Simulation summary

When Mo3Ir2Cu3 (R32) is calculated with optB88-vdW, the density of states within about 0.2 eV of the Fermi level is 0.714 states/eV per atom.

We ran rSCAN on tetragonal PbGeP2 (I-42d, no. 122) (remark: doubtful: it includes the strain energy of another functional's geometry) and found that its energy of formation is 0.07 eV/atom.

When Fe2Pd3Pt2Ni (Amm2) is calculated with PET-OMat-S (machine-learned potential) (remark: without LO-TO splitting), the top optical phonon is 252 cm-1.

We ran HSE06 on YAlO3 (Pnma) (-0.5% biaxial strain in the (001) plane) and found that its theoretical smallest direct gap is 7.443 eV, its energy relative to the unstrained cell is 0.694 meV/atom and its mean in-plane stress, positive in tension is -1.920 GPa.